{"compound": "C15 Al2Ca", "space_group": "Fd-3m, No. 227", "system": "under 1.5 GPa pressure", "method": "DFT-LDA", "DOS near EF (about ±0.2 eV) [states/eV per atom]": 0.473}
{"compound": "NbOTe", "space_group": "Cmmm, No. 65", "method": "PET-OMat-S (machine-learned potential)", "average volume per atom [Å³ per atom]": 19.2}
{"compound": "barium aluminum niobate", "space_group": "Fm-3m, No. 225", "method": "r2SCAN+rVV10", "average volume per atom [Å³ per atom]": 12.6}
{"compound": "ordered SnS1.5Se0.5", "space_group": "Pm, No. 6", "system": "(100) biaxial strain, ε = +2%", "method": "PBE+D3(BJ)", "average volume per atom [Å³ per atom]": 23.6}
{"compound": "Ni2SrBa2O5", "space_group": "Immm, No. 71", "method": "PBE+U", "ΔEf [eV/atom]": -2.17}
{"compound": "TiSi3O8", "space_group": "Immm, No. 71", "method": "SevenNet-l3i5+D3(BJ) (machine-learned potential)", "ΔEf [eV/atom]": -2.76}
{"compound": "MoReO6", "space_group": "P4mm, No. 99", "method": "PET-OMAD-S (machine-learned potential)", "average volume per atom [Å³ per atom]": 13.4}
{"compound": "ordered Hf0.5Ti0.5I4", "space_group": "P2, No. 3", "method": "PBE+D3(BJ)", "harmonic mean of the directional hole effective masses [m_e]": 0.566}
{"compound": "BiLiBr4", "system": "ultrathin sheet, biaxially strained in plane by +1%", "method": "DFT (PBE)", "harmonic mean of the directional hole effective masses [m_e]": 1.196, "strain energy per atom [meV/atom]": 0.607, "average in-plane stress σ2D (+ tensile, − compressive) [N/m]": 0.208}
{"compound": "V2BiLiO7", "space_group": "C2, No. 5", "method": "B3LYP", "calculated smallest direct gap [eV]": 3.980}
{"compound": "GaSbCl3I3", "space_group": "P3, No. 143", "method": "HSE06@PBE", "calculated smallest direct gap [eV]": 2.631}
{"compound": "HfVTi2O8", "space_group": "Cmm2", "system": "-1% biaxial strain in the (100) plane", "method": "LAK", "magnetic moment per atom [μB/atom]": 0.08}
{"compound": "hexagonal yttrium(III) oxide", "space_group": "P-3m1, No. 164", "system": "(11-20) biaxial strain, ε = +3%", "method": "DFT (PBEsol)", "static dielectric constant ε0": 23.0, "experiment": "unstrained Y2O3 (cubic, Ia-3): static permittivity 15"}
{"compound": "alpha-CsPbI3", "space_group": "Pm-3m", "system": "at 1 GPa", "method": "DFT (PBEsol)", "remark": "without LO-TO splitting", "highest-frequency Γ mode without LO–TO splitting [cm-1]": 97}
{"compound": "MgZnO2", "space_group": "P3m1", "method": "DFT (PBEsol)", "static dielectric constant ε0": 7.7}
{"compound": "AlGaInSb3", "space_group": "Imm2, No. 44", "system": "ε_[001] = -1%, uniaxial", "method": "PET-MAD-S 1.6 (machine-learned potential)", "remark": "without LO-TO splitting", "highest-frequency Γ mode without LO–TO splitting [cm-1]": 317}